HfRhIn5 (P4/mmm)
functional: DFT-r2SCAN
calculated E_gap: 0.00 eV

C9H11BO4 (P-1)
functional: r2SCAN+rVV10
bulk modulus B_0: 16 GPa

CaSc2Au2 (P4/mbm)
functional: DFT-r2SCAN
reflectance at a wavelength of 450 nm: 41 %
reflectance at a wavelength of 550 nm: 56 %
reflectance at a wavelength of 633 nm: 62 %
reflectance at a wavelength of 650 nm: 63 %

cubic perovskite sodium magnesium fluoride
functional: DFT-r2SCAN
electron effective mass: 0.56 m_0

Sr2ScPd3As4 (P-4m2)
functional: DFT-r2SCAN
Fermi-level density of states: 0.38 per eV per atom

Ba3ErSb3 (C2/c)
functional: r2SCAN+rVV10
formation enthalpy: -1.32 eV per atom

V6NS2 (C2/m)
functional: DFT-r2SCAN
mean Bader charge on vanadium atoms: 0.80 e
mean Bader charge on nitrogen atoms: -1.71 e
mean Bader charge on sulfur atoms: -1.55 e

La5GaTe8 (I-4)
functional: r2SCAN+rVV10
electron effective mass for density of states calculations: 0.60 m_0
effective DOS N_c (T = 300 K): 1.2e+19 cm^-3
energy separation to the next conduction band: 0.11 eV
effective hole mass: 0.79 m_0
m_h* (DOS): 2.0 m_0
N_v at 300 K: 7.2e+19 cm^-3

Rb2CaCdSb2 (Ibam)
functional: r2SCAN+rVV10
closest Cd–Sb contact distance: 2.99 Å
closest Ca–Sb contact distance: 3.11 Å
closest Rb–Sb contact distance: 3.63 Å

C12H15NO5 (P21)
functional: r2SCAN+rVV10
mean Bader basin volume V_Bader of C: 8.0 Å³
mean Bader basin volume V_Bader of H: 5.8 Å³
mean Bader basin volume V_Bader of O: 15.5 Å³
mean Bader basin volume V_Bader of N: 10.8 Å³

LaNiIr (C2/m)
functional: DFT-r2SCAN
ε_2 at 0.5 eV excluding the intraband (Drude) term: 67
ε_2 at 0.75 eV excluding the intraband (Drude) term: 45
ε_2 at 1 eV excluding the intraband (Drude) term: 40
ε_2 at 1.25 eV excluding the intraband (Drude) term: 31
ε_2 at 1.5 eV excluding the intraband (Drude) term: 28
ε_2 at 2 eV excluding the intraband (Drude) term: 26

LaNi8P2 (C2/m)
functional: DFT-r2SCAN
mean Bader basin volume V_Bader of La: 18.8 Å³
mean Bader basin volume V_Bader of Ni: 11.5 Å³
mean Bader basin volume V_Bader of P: 13.4 Å³